{"compound": "CdZn3Se2Te2", "space_group": "Pm", "system": "(001) in-plane biaxial strain of +2.4%", "method": "SevenNet-0 (machine-learned potential)", "cell volume per atom [Å^3/atom]": 29}